DFT results

When a nanosheet of W$_2$S$_3$Se in Pmc2$_1$ (1 layer) is calculated with rev-vdW-DF2 (remark: doubtful: it includes the strain energy of another functional's geometry), the heat of formation is -0.79 eV per atom.
We ran DFT (LDA) on HfZrTiSiO$_8$ in I-4m2 (remark: doubtful: it includes the strain energy of another functional's geometry) and found that its heat of formation is -3.55 eV per atom.
We ran DFT (LDA) on PtNiSi$_2$ in Pmn2$_1$ (remark: doubtful: it includes the strain energy of another functional's geometry) and found that its heat of formation is -0.62 eV per atom.
When zinc metastannate in C2/m is calculated with SevenNet-0 (machine-learned potential), the heat of formation is -1.56 eV per atom.
When BiSbTe$_3$ in P2/m is calculated with r2SCAN+rVV10 (remark: doubtful: it includes the strain energy of another functional's geometry), the heat of formation is -0.19 eV per atom.
When TlGaTe2 in I4/mcm is calculated with PW91 (remark: doubtful: it includes the strain energy of another functional's geometry), the heat of formation is -0.35 eV per atom.
When ZrSi2N4 in Pm is calculated with DFT (PBE), the heat of formation is -0.97 eV per atom.
When Li4H8O4BrCl3 in Pm is calculated with PBE+D2 (remark: doubtful: it includes the strain energy of another functional's geometry), the heat of formation is -1.46 eV per atom.